Computed values

| Compound | Symmetry | Functional | Volume [Å³/atom] |
|---|---|---|---|
| ScInN | #156 | r2SCAN | 15.6 |